First-principles data

formula  symmetry  theory  ε_s
Be3Mg2CdSe6 (beryllium magnesium cadmium selenide)  C2, no. 5  r2SCAN  8.3